Cs2NdSmSe4 in P2/m / r²SCAN+rVV10 / NN Sm–Se separation 2.94 Å / NN Nd–Se separation 2.97 Å / NN Cs–Se separation 3.57 Å
Ba₂Np₃S₈ in C2/m / r²SCAN+rVV10 / NN Np–S separation 2.65 Å / NN Ba–S separation 3.08 Å
SrCaBi₂ in P4/mmm / r²SCAN+rVV10 / NN Ca–Bi separation 3.49 Å / NN Sr–Bi separation 3.49 Å
ScTiNiSi₂ in C2/m / r2SCAN meta-GGA / NN Ni–Si separation 2.24 Å / NN Ti–Si separation 2.64 Å / NN Sc–Si separation 2.67 Å
ScZrCSe in P-6m2 / r2SCAN meta-GGA / NN Zr–C separation 2.32 Å / NN Sc–C separation 2.38 Å / NN Sc–Se separation 2.73 Å / NN Zr–Se separation 2.81 Å
GaZrSe in P4/nmm / r2SCAN meta-GGA / nearest-neighbour Ga–Ga distance 2.60 Å / NN Zr–Se separation 2.76 Å
Sc₄NiCu in F-43m / r2SCAN meta-GGA / NN Sc–Ni separation 2.61 Å / nearest-neighbour Cu–Cu distance 2.70 Å / NN Sc–Cu separation 2.84 Å
C₁₄H₁₂CdN₆O₆ in P2₁/c / r²SCAN+rVV10 / NN O–H separation 0.98 Å / NN N–H separation 1.03 Å / NN C–H separation 1.08 Å / NN C–O separation 1.24 Å / NN C–N separation 1.31 Å / nearest-neighbour C–C distance 1.38 Å
CaRuSn₄ in I4/mcm / r2SCAN meta-GGA / NN Ru–Sn separation 2.83 Å / NN Ca–Ru separation 3.21 Å
HfNb₂Ru₅B₂ in Cmmm / r2SCAN meta-GGA / NN Ru–B separation 2.19 Å / NN Nb–Ru separation 2.64 Å / NN Nb–B separation 2.69 Å / NN Hf–B separation 2.70 Å
MnIr₇ in Fm-3m / r2SCAN meta-GGA / nearest-neighbour Ir–Ir distance 2.71 Å / NN Mn–Ir separation 2.71 Å
CuMgF₄ in I4/mcm / r²SCAN+U / NN Cu–F separation 1.90 Å / NN Mg–F separation 2.15 Å
Mg₅CuGa₄ in P4/mmm / r2SCAN meta-GGA / NN Mg–Cu separation 2.70 Å / NN Mg–Ga separation 2.89 Å
MoNi2Ir in I-4m2 / r2SCAN meta-GGA / NN Mo–Ni separation 2.60 Å / NN Ni–Ir separation 2.60 Å
CaAlNbO₅ in C2/c / r2SCAN meta-GGA / NN Al–O separation 1.75 Å / NN Nb–O separation 1.96 Å / NN Ca–O separation 2.31 Å
CoTe₂O₅ in Pnma / r²SCAN+U / NN Te–O separation 1.87 Å / NN Co–O separation 2.04 Å
La₂Ru₅B₄ in Fmmm / r2SCAN meta-GGA / NN Ru–B separation 2.13 Å / NN La–Ru separation 3.09 Å
CaGd₄ON₄ in I4/m / r2SCAN meta-GGA / NN Gd–N separation 2.43 Å / NN Ca–O separation 2.47 Å
MgCdS₂ in R-3m / r2SCAN meta-GGA / NN Mg–S separation 2.63 Å / NN Cd–S separation 2.71 Å
NiPd3P2 in Ibam / r2SCAN meta-GGA / NN Ni–P separation 2.26 Å / NN Pd–P separation 2.29 Å
PdPt₃B₂ in Pm / r2SCAN meta-GGA / NN Pt–B separation 2.11 Å / NN Pd–B separation 2.20 Å
SrFeO3 in C2221 / r²SCAN+U / NN Fe–O separation 1.84 Å / NN Sr–O separation 2.60 Å
C₁₂H₁₃BF₂O₄ in P-1 / r²SCAN+rVV10 / NN C–H separation 1.07 Å / NN C–O separation 1.29 Å / NN B–F separation 1.38 Å / nearest-neighbour C–C distance 1.38 Å
Rb₂NdPuTe₄ in P2/m / r²SCAN+rVV10 / NN Pu–Te separation 3.17 Å / NN Nd–Te separation 3.18 Å / NN Rb–Te separation 3.62 Å